First-principles data

CoSSn in No. 31 by r2SCAN => field gradient Vzz (Co) -5.39 ×10²¹ V/m², field gradient's asymmetry (Co) 0.45, quadrupole coupling size (Co) 54.7 MHz, highest NQR line (Co) 11.5 MHz, field gradient Vzz (Sn) -24.0 ×10²¹ V/m², field gradient's asymmetry (Sn) 0.52
Zr3Ti in P63/mmc by r2SCAN => field gradient Vzz (Zr) 4.49 ×10²¹ V/m², field gradient's asymmetry (Zr) 0.35, quadrupole coupling size (Zr) 19.1 MHz, highest NQR line (Zr) 5.60 MHz, field gradient Vzz (Ti) 1.72 ×10²¹ V/m², field gradient's asymmetry (Ti) 0.00